Calculations on the gas-phase reaction AlH(CH3)Br → Al(CH3)Br + H with a collision-limit estimate on r²SCAN-D4//PBE0-D3(BJ) with Lindemann falloff (remark: not checked against measurements) yield a log10 of an upper bound on the rate constant in s⁻¹ (300 °C, in 100 Pa of N2) of -13.9.
Calculations on the gas-phase reaction Si(CH3)3(OC(CH3)(CHC(CH3)(O))) → Si(CH3)3(OC(CH3)(CHCO)) + CH3 with a collision-limit estimate on ωB97M(2)//PBE0-D3(BJ) with Lindemann falloff (remark: not checked against measurements) yield a log10 of an upper bound on the rate constant in s⁻¹ (300 °C, in 100 Pa of N2) of -13.3.
Calculations on the gas-phase reaction Ru(PF3)5 → Ru(PF3)4 + PF3 with a collision-limit estimate on PBE0-D3(BJ) with Lindemann falloff (remark: not checked against measurements) yield a log10 of an upper bound on the rate constant in s⁻¹ (300 °C, in 100 Pa of N2) of 2.7.
With a collision-limit estimate on ωB97M(2)//PBE0-D3(BJ) with Lindemann falloff, we obtain for the gas-phase reaction CH3NCNCH3 → CH3NCN + CH3 (remark: not checked against measurements) a log10 of an upper bound on the rate constant in s⁻¹ (300 °C, in 100 Pa of N2) of -8.5.
With a collision-limit estimate on r²SCAN-D4//PBE0-D3(BJ) with Lindemann falloff, we obtain for the gas-phase reaction Hdmpd → CH3C(CH3)CHCCH2 + CH3 (Hdmpd: 2,4-dimethyl-1,3-pentadiene, dmpd: 2,4-dimethylpentadienyl) (remark: not checked against measurements) a log10 of an upper bound on the rate constant in s⁻¹ (300 °C, in 100 Pa of N2) of -9.7.
With transition-state theory on CCSD(T)//PBE0-D3(BJ) with Lindemann falloff, we obtain for the gas-phase reaction Ni(acac)2 → Ni(acac)(CH3) + CH3C(O)CHCO (acac: acetylacetonate) (remark: the same calculation in ωB97M-V missed its lab check on main-group rates; the saddle lies below the separated products; a ground state's spin is unsure; the program warned about an electronic state; a bond opens before this saddle, over an unknown barrier; the products need a change of spin) a log10 of an upper bound on the rate constant in s⁻¹ (300 °C, in 100 Pa of N2) of -4.7.
With a collision-limit estimate on ωB97M(2)//PBE0-D3(BJ) with Lindemann falloff, we obtain for the gas-phase reaction Ru(C6H6)(chd) → Ru(chd) + C6H6 (chd: 1,3-cyclohexadiene) (remark: not checked against measurements; far from the other functionals) a log10 of an upper bound on the rate constant in s⁻¹ (300 °C, in 100 Pa of N2) of -13.4.
With a collision-limit estimate on ωB97M(2)//PBE0-D3(BJ) with Lindemann falloff, we obtain for the gas-phase reaction MoH2Cp2 → MoHCp2 + H (remark: not checked against measurements) a log10 of an upper bound on the rate constant in s⁻¹ (300 °C, in 100 Pa of N2) of -9.4.
With transition-state theory on CCSD(T)//PBE0-D3(BJ) with Lindemann falloff, we obtain for the gas-phase reaction Al(CH2CHCH2)I2 → AlI + CH2CHCH2I (remark: the same calculation in ωB97M-V missed its lab check on main-group rates; the saddle lies below the separated products; a bond opens before this saddle, over an unknown barrier) a log10 of an upper bound on the rate constant in s⁻¹ (300 °C, in 100 Pa of N2) of -9.4.
With a collision-limit estimate on PBE0-D3(BJ) with Lindemann falloff, we obtain for the gas-phase reaction WO2I2 → WOI2 + O (remark: not checked against measurements) a log10 of an upper bound on the rate constant in s⁻¹ (300 °C, in 100 Pa of N2) of -41.6.
Calculations on the gas-phase reaction Al(dmap)I2 → AlI2 + dmap (dmap: 1-dimethylamino-2-propoxide) with a collision-limit estimate on PBE0-D3(BJ) with Lindemann falloff (remark: not checked against measurements) yield a log10 of an upper bound on the rate constant in s⁻¹ (300 °C, in 100 Pa of N2) of -28.4.
Calculations on the gas-phase reaction BH2OH → BH2O + H with a collision-limit estimate on r²SCAN-D4//PBE0-D3(BJ) with Lindemann falloff (remark: not checked against measurements) yield a log10 of an upper bound on the rate constant in s⁻¹ (300 °C, in 100 Pa of N2) of -21.8.
Calculations on the gas-phase reaction Hf(N(CH3)2)4 → Hf(N(CH3)2)3 + N(CH3)2 with a collision-limit estimate on r²SCAN-D4//PBE0-D3(BJ) with Lindemann falloff (remark: not checked against measurements) yield a log10 of an upper bound on the rate constant in s⁻¹ (300 °C, in 100 Pa of N2) of -13.4.
Calculations on the gas-phase reaction RhF3 → RhF2 + F with a collision-limit estimate on ωB97M-V//PBE0-D3(BJ) with Lindemann falloff (remark: not checked against measurements; unsure, as CCSD(T) disagrees) yield a log10 of an upper bound on the rate constant in s⁻¹ (300 °C, in 100 Pa of N2) of -8.8.
With a collision-limit estimate on ωB97M-V//PBE0-D3(BJ) with Lindemann falloff, we obtain for the gas-phase reaction ZrI4 → ZrI3 + I (remark: not checked against measurements) a log10 of an upper bound on the rate constant in s⁻¹ (300 °C, in 100 Pa of N2) of -11.6.
Calculations on the gas-phase reaction AlH2(EtCp) → AlH + EtCpH (EtCpH: 1-ethylcyclopentadiene) with transition-state theory on r²SCAN-D4//PBE0-D3(BJ) with Lindemann falloff (remark: the same calculation in ωB97M-V missed its lab check on main-group rates; the saddle lies below the separated products; a bond opens before this saddle, over an unknown barrier) yield a log10 of an upper bound on the rate constant in s⁻¹ (300 °C, in 100 Pa of N2) of -5.1.
With a collision-limit estimate on PBE0-D3(BJ) with Lindemann falloff, we obtain for the gas-phase reaction Rh(EtCp)(chd) → Rh(cyclo[CH2CHCHCHCHCH])(EtCp) + H (chd: 1,3-cyclohexadiene) (remark: not checked against measurements) a log10 of an upper bound on the rate constant in s⁻¹ (300 °C, in 100 Pa of N2) of -13.1.
Calculations on the gas-phase reaction Al(CH3CH(CH2)CH3)2Br → Al(CH3CH(CH2)CH3)(CH3CHCH2)Br + CH3 with a collision-limit estimate on PBE0-D3(BJ) with Lindemann falloff (remark: not checked against measurements) yield a log10 of an upper bound on the rate constant in s⁻¹ (300 °C, in 100 Pa of N2) of -9.0.
Calculations on the gas-phase reaction SiBr3I → SiBr2I + Br with a collision-limit estimate on ωB97M-V//PBE0-D3(BJ) with Lindemann falloff (remark: not checked against measurements) yield a log10 of an upper bound on the rate constant in s⁻¹ (300 °C, in 100 Pa of N2) of -16.0.
Calculations on the gas-phase reaction Zr(CH3O)(MeCp)2(CH3) → Zr(MeCp)2(CH3) + CH3O with a collision-limit estimate on ωB97M(2)//PBE0-D3(BJ) with Lindemann falloff (remark: not checked against measurements) yield a log10 of an upper bound on the rate constant in s⁻¹ (300 °C, in 100 Pa of N2) of -19.6.
With a collision-limit estimate on PBE0-D3(BJ) with Lindemann falloff, we obtain for the gas-phase reaction Ni(Me-amd)2 → Ni(CH3NCNCH3)(Me-amd) + CH3 (Me-amd: N,N'-dimethylacetamidinate) (remark: not checked against measurements) a log10 of an upper bound on the rate constant in s⁻¹ (300 °C, in 100 Pa of N2) of -9.5.
With a collision-limit estimate on CCSD(T)//PBE0-D3(BJ) with Lindemann falloff, we obtain for the gas-phase reaction Al(C2H5)2I → Al(C2H5)(CH2)I + CH3 (remark: not checked against measurements) a log10 of an upper bound on the rate constant in s⁻¹ (300 °C, in 100 Pa of N2) of -11.8.
Calculations on the gas-phase reaction Al(CH3CH(CH3)O)(C2H5)2 → Al(CH3CH(CH3)O)(C2H5)(CH2) + CH3 with a collision-limit estimate on CCSD(T)//PBE0-D3(BJ) with Lindemann falloff (remark: not checked against measurements) yield a log10 of an upper bound on the rate constant in s⁻¹ (300 °C, in 100 Pa of N2) of -11.8.
With a collision-limit estimate on ωB97M-V//PBE0-D3(BJ) with Lindemann falloff, we obtain for the gas-phase reaction Ru(CH3)Cp(CO)2 → Ru(CH3)Cp(CO) + CO (remark: not checked against measurements) a log10 of an upper bound on the rate constant in s⁻¹ (300 °C, in 100 Pa of N2) of 1.1.
Calculations on the gas-phase reaction CH3CH(CH3)CHC(CH3)CH3 → CH3C(CH3)CHC(CH3)CH3 + H with a collision-limit estimate on CCSD(T)//PBE0-D3(BJ) with Lindemann falloff (remark: not checked against measurements) yield a log10 of an upper bound on the rate constant in s⁻¹ (300 °C, in 100 Pa of N2) of -15.6.
Calculations on the gas-phase reaction Ti(CH3CH(CH3)O)4 → Ti(CH3CH(CH3)O)3 + CH3CH(CH3)O with a collision-limit estimate on PBE0-D3(BJ) with Lindemann falloff (remark: not checked against measurements) yield a log10 of an upper bound on the rate constant in s⁻¹ (300 °C, in 100 Pa of N2) of -13.1.
Calculations on the gas-phase reaction TiF3 → TiF2 + F with a collision-limit estimate on ωB97M(2)//PBE0-D3(BJ) with Lindemann falloff (remark: not checked against measurements) yield a log10 of an upper bound on the rate constant in s⁻¹ (300 °C, in 100 Pa of N2) of -41.8.
With a collision-limit estimate on PBE0-D3(BJ) with Lindemann falloff, we obtain for the gas-phase reaction Cu(hfac)(vtms) → Cu(hfac) + vtms (hfac: hexafluoroacetylacetonate, vtms: vinyltrimethylsilane, SiC5H12) (remark: not checked against measurements) a log10 of an upper bound on the rate constant in s⁻¹ (300 °C, in 100 Pa of N2) of 3.1.
With a collision-limit estimate on PBE0-D3(BJ) with Lindemann falloff, we obtain for the gas-phase reaction Al(CH3CH2CH2CH2)(CH3)2 → Al(C2H4)(CH3)2 + C2H5 (remark: not checked against measurements) a log10 of an upper bound on the rate constant in s⁻¹ (300 °C, in 100 Pa of N2) of -7.0.
Calculations on the gas-phase reaction Sc(Me-amd)3 → Sc(Me-amd)2(CH3) + CH3NCNCH3 (Me-amd: N,N'-dimethylacetamidinate) with transition-state theory on PBE0-D3(BJ) with Lindemann falloff (remark: the same calculation in ωB97M-V missed its lab check on main-group rates; the saddle lies below the separated products; a bond opens before this saddle, over an unknown barrier) yield a log10 of an upper bound on the rate constant in s⁻¹ (300 °C, in 100 Pa of N2) of -9.2.
With a collision-limit estimate on CCSD(T)//PBE0-D3(BJ) with Lindemann falloff, we obtain for the gas-phase reaction CH3CH(CH3)NH2 → CH3CHCH3 + NH2 (remark: not checked against measurements) a log10 of an upper bound on the rate constant in s⁻¹ (300 °C, in 100 Pa of N2) of -12.9.
Calculations on the gas-phase reaction Al(EtCp)Cl2 → AlHCl2 + cyclo[C(CHCH3)CHCHCHCH] with transition-state theory on ωB97M-V//PBE0-D3(BJ) with Lindemann falloff (remark: this method missed its lab check on main-group rates; a bond opens before this saddle, over an unknown barrier) yield a log10 of an upper bound on the rate constant in s⁻¹ (300 °C, in 100 Pa of N2) of -5.4.